Formula	System	Functional	Remark	Quadrupole coupling C_Q of ¹⁷O [MHz]
amorphous In-Ga-Zn oxide (In:Ga:Zn = 2:1:3)	O atom (bonded to 2 In and 2 Zn; 3.07 Å from the defect) at an O vacancy with one H 3.7 Å away (charge +1; as H on metal; the missing O was bonded to 3 In and 2 Zn; the metals nearest to the vacant site are Zn at 2.2 Å, In at 2.2 Å, In at 2.3 Å, In at 2.5 Å and Zn at 2.5 Å)	LAK on r2SCAN geometries	such values missed their lab check; a learned potential made the glass	-2.68
amorphous Ga-Zn oxide (Ga:Zn = 5:1)	O atom (bonded to 2 Ga and 2 Zn; 2.89 Å from the defect) at interstitial H (charge -1; as H on metal; nearest metals Ga at 1.5 Å, Zn at 2.2 Å, Ga at 2.7 Å, Ga at 3.0 Å and Ga at 3.3 Å)	LAK on r2SCAN geometries	such values missed their lab check; a learned potential made the glass; usually not the lowest form at this charge; includes a lasting rearrangement of the glass	4.67
a-Ga-Zn-O (cation ratio Ga:Zn = 1:5)	O atom (bonded to 4 Zn; 3.71 Å from the defect) at an O vacancy (charge +2; the missing O was bonded to 1 Ga and 3 Zn; nearest metals Ga at 2.0 Å, Zn at 2.1 Å, Zn at 2.6 Å, Zn at 2.7 Å and Ga at 3.2 Å)	LAK on r2SCAN geometries	such values missed their lab check; a learned potential made the glass	2.53
a-In-Ga-O (cation ratio In:Ga = 1:5)	O atom (bonded to 1 In and 2 Ga; 3.53 Å from the defect) at an O vacancy (charge 0; the missing O was bonded to 1 In and 2 Ga; nearest metals Ga at 1.5 Å, In at 1.8 Å, Ga at 2.3 Å, Ga at 3.2 Å and Ga at 3.4 Å)	LAK on r2SCAN geometries	such values missed their lab check; a learned potential made the glass	5.27